ClF₃ precursor or reactant on a fluorinated hexagonal wurtzite ZnO(101̄0) surface with 11.9 fluorine atoms per nm², coverage 0.75 per nm², reacted: split into F2Cl (on O and Zn) and F (on Zn), 1 Cl-F bond opened
functional: RPBE-D3//r2SCAN+rVV10
remark: not checked against measurements; the surface is metastable, as it has a lower form; other products may be lower
reactive adsorption energy E_ads vs. gas-phase adsorbate (more negative = stronger binding): -0.63 eV

SiH₃Cl on an otherwise clean Ru(0001) surface, coverage 0.99 per nm², reacted: split into SiCl (on Ru) and 3 × H (on Ru), 3 Si-H bonds opened
functional: RPBE
remark: the same calculation in r2SCAN+rVV10 missed its lab check
reactive adsorption energy E_ads vs. gas-phase adsorbate (more negative = stronger binding): -2.78 eV

amorphous SiO₂ bearing 4.1 Si-CH₃ per nm², with adsorbed CF₂, coverage 0.69 per nm², reacted: CHF2 (with H from the surface, on C)
functional: ωB97M-V//r2SCAN+rVV10
remark: not checked against measurements; one small patch, and a learned potential made the glass; other products may be lower
reactive adsorption energy E_ads vs. gas-phase adsorbate (more negative = stronger binding): -2.61 eV

trimethylindium (TMIn) adsorbed on a bare Pt(111) slab, coverage 0.94 per nm², reacted: split into InCH3 (on Pt) and 2 × CH3 (on Pt), 2 In-C bonds opened
functional: vdW-DF2
remark: the same calculation in r2SCAN+rVV10 missed its lab check
reactive adsorption energy E_ads vs. gas-phase adsorbate (more negative = stronger binding): -3.22 eV

CF₂ on an otherwise clean Ti(0001) surface, coverage 0.84 per nm², reacted: split into C (on Ti) and 2 × F (on Ti), 2 C-F bonds opened
functional: r2SCAN+rVV10
remark: this method missed its lab check; the slab's magnetism is unchecked; the slab's magnetism is probably much exaggerated; other products may be lower
reactive adsorption energy E_ads vs. gas-phase adsorbate (more negative = stronger binding): -9.74 eV

HCl/α-Al₂O₃(0001), hydroxylated (terminal OH: 5.1 nm⁻², bridging OH: 5.1 nm⁻²), coverage 0.73 per nm², reacted: split into Cl (unbound) and H (on O), 1 Cl-H bond opened
functional: RPBE-D3//r2SCAN+rVV10
remark: not checked against measurements; other products may be lower
reactive adsorption energy E_ads vs. gas-phase adsorbate (more negative = stronger binding): -0.98 eV

Si₀.₅Ge₀.₅(100)-(2×1) with Cl-capped dimers (one Cl per dimer atom) and adsorbed CF₂, coverage 0.82 per nm², reacted: its C on 1 Ge and 1 Si, inserted into a surface bond, and in the surface 1 Ge-Si bond opened
functional: RPBE-D3//r2SCAN+rVV10
remark: not checked against measurements; one random arrangement of the alloy; other products may be lower
reactive adsorption energy E_ads vs. gas-phase adsorbate (more negative = stronger binding): -1.57 eV

InMe3 adsorbed on amorphous Si3N4 with 4.3 NH2 and 4.3 NH per nm², coverage 0.86 per nm², reacted: split into InC2H6 (on N) and CH3 (on Si), 1 In-C bond opened
functional: HSE06-D3//r2SCAN+rVV10
remark: not checked against measurements; one small patch, and a learned potential made the glass; the surface is metastable, as it has a lower form; other products may be lower
reactive adsorption energy E_ads vs. gas-phase adsorbate (more negative = stronger binding): -2.53 eV